According to r2SCAN+U+rVV10, VBrCl (P3m1) has an electron band mass of 4.50 m_e.

According to r2SCAN+rVV10, ice XI (H2O) has an electron band mass of 0.60 m_e.

According to r2SCAN, monoclinic K2SrCeO4 (P2/m) has an electron band mass of 34.00 m_e.

At the r2SCAN+rVV10 level, In3AsSe6 (P-1) shows an electron band mass of 0.34 m_e.

According to r2SCAN, lead chlorapatite (Pb5(PO4)3Cl) has an electron band mass of 0.69 m_e.

According to r2SCAN+U, triclinic MgV2O4 (P-1) has an electron band mass of 3.50 m_e.

According to r2SCAN+rVV10, triclinic C9H15NO2 (P1) has an electron band mass of 5.40 m_e.

At the r2SCAN+rVV10 level, trigonal IrSCl (P3m1) shows an electron band mass of 1.40 m_e.

According to r2SCAN, Li2SrSnO4 (I-42m) has an electron band mass of 0.47 m_e.

At the r2SCAN+rVV10 level, monoclinic InCrS3 (P21/m) shows an electron band mass of 1.00 m_e.

According to r2SCAN, triclinic LaVON2 (P1) has an electron band mass of 1.30 m_e.

According to r2SCAN+rVV10, KZnSb (P63/mmc) has an electron band mass of 0.10 m_e.